First-principles data

1. Ni₃Pd₂CuSn₂ intermetallic in Pm, No. 6, lattice parameters set to Ni₃Au₂CuSn₂ values: vdW-DF-cx density of states within about 0.2 eV of the Fermi level 0.612 states/eV per atom
2. Pd6SiC2 in P-6: DFT-LDA density of states within about 0.2 eV of the Fermi level 0.314 states/eV per atom
3. CaNiO3 in Pm-3m: HSE12s (remark: doubtful) density of states within about 0.2 eV of the Fermi level 0.259 states/eV per atom, largest spin moment on one atom 1.165 μB
4. Co₂CuAl intermetallic in P4/mmm, No. 123, lattice parameters set to Ru₂CuAl values: r²SCAN+SOC density of states within about 0.2 eV of the Fermi level 0.561 states/eV per atom, largest spin moment on one atom 1.509 μB, largest orbital moment on one atom, in size 0.070 μB
5. TiCo4Al3 in P4/mmm, +2.4% biaxial strain in the (110) plane, other dimensions held: DFT (PBEsol) (remark: doubtful: the average over energy may be far from the value at the Fermi level itself, and can even change the other way) density of states within about 0.2 eV of the Fermi level 0.621 states/eV per atom
6. TiMo₂Ru₃ intermetallic in P6̄m2, No. 187: DFT (PBEsol) density of states within about 0.2 eV of the Fermi level 1.191 states/eV per atom
7. Sn₃Zn₂Te₅ (tin zinc telluride) in R3̄m, No. 166, at p = 4 GPa: DFT-LDA density of states within about 0.2 eV of the Fermi level 0.178 states/eV per atom
8. SnGe₈C in R3m, No. 160: GFN1-xTB (tight binding) (remark: doubtful: the k-mesh, or the interpolation on it, may be too coarse) density of states within about 0.2 eV of the Fermi level 0.181 states/eV per atom